Computed values

According to GGA-PBE, S<sub>N</sub> in tantalum mononitride (space group P6<sub>3</sub>/mmc) (6.25% S-doped) has a density of states within about 0.4 eV of the Fermi level of 0.256 states/eV per atom.